Calculated properties

Crystal & Symmetry & Method & κ_lat along the a axis at room temperature from the phonon Boltzmann equation in r2SCAN [W m-1 K-1] & κ_L along b at room temperature (r2SCAN, phonon BTE) [W m-1 K-1] & κ_L,c(300 K) from DFT (r2SCAN) + phonon BTE [W m-1 K-1] & κ-weighted median phonon MFP (r2SCAN, BTE, 300 K) [nm] & Isotope-pure κ_ph at room temperature, averaged over directions (BTE, r2SCAN) [W m-1 K-1] & 4ph scattering rate Γ_4ph normalised by the total rate for heat-carrying modes at room temperature (BTE with r2SCAN force constants) [%] \\
\hline
Na3HTe & Pnma, No. 62 & DFT-r2SCAN & 0.61 & 1.04 & 0.56 & 8.1 & 0.74 & 12.0 \\